First-principles data

According to DFT (PBEsol), SnSr$_6$SiNF [F$\bar{4}$3m, No. 216] has an atomic volume of 26.6 Å^3/atom. According to DFT (r2SCAN), ScYO$_4$ [Cm, No. 8] (-1% isotropic strain within the (010) plane) has an atomic volume of 11.6 Å^3/atom.